DFT results

cubic Laves phase Au2Na, at 2.5 GPa; MACE-MPA-0 (machine-learned potential); longitudinal wave speed c_L in a polycrystal: 3.061 km s⁻¹; polycrystalline transverse sound velocity: 1.520 km s⁻¹; θ_D^el: 186.1 K
GeBiSb3S7 (P3m1); rVV10; average volume per atom: 24.8 Å^3/atom
Hf4S3Se3Te2, sheet, on the lattice of Pt4Se3S3Te2; DFT-PBE (remark: doubtful); workfunction: 5.06 eV
MnO6SnTi2 (R3), +1% biaxial strain in the (0001) plane; DFT (LDA); highest spin moment of any atom: 4.702 μ_B
HfO6RuSr2 (I4/m); DFT-PBEsol; density of states N(E) averaged over approximately E_F ± 0.2 eV: 0.280 states/eV per atom; spin polarization near the Fermi level: -96.37 %; highest spin moment of any atom: 1.077 μ_B
Al4MgO8Zn (F-43m); WC; effective mass of electrons: 0.35 m_0
PbSeTe5Zn5 (P3m1); GLLB-SC; effective mass of electrons: 0.24 m_0
Ti2Se (P-3m1); MS2 (remark: doubtful: it includes the strain energy of another functional's geometry); ΔH_f: -0.69 eV atom⁻¹
CNRuW (P-6m2), at 9 GPa; DFT-PBEsol; density of states N(E) averaged over approximately E_F ± 0.2 eV: 0.630 states/eV per atom
O6SnSr2Zr (P4/mbm); DFT-PBE; average volume per atom: 14.0 Å^3/atom
C5GeSi4Sn2 (P3m1); DFT-PBEsol; average volume per atom: 13.7 Å^3/atom
B6N5Sb (R32); rVV10; calculated smallest direct gap: 0.902 eV